Calculated properties

* amorphous InGaZnO4 generated with a cooling rate of 3 K/ps, Zn atom (with a share of the trapped electrons; neighbours O at 1.92, 2.09 and 2.11 Å; nearest metal Ga at 2.44 Å; 1.77 Å from the defect) at an O vacancy (charge 0; the missing O was bonded to 1 Ga and 2 Zn; nearest metals Ga at 1.4 Å, Zn at 1.8 Å, Zn at 1.9 Å, Ga at 2.9 Å and Ga at 3.0 Å): r²SCAN (remark: such values missed their lab check; a learned potential made the glass) ⁶⁷Zn quadrupole coupling C_Q (eQV_zz/h) -17.4 MHz, quadrupole asymmetry parameter η 0.28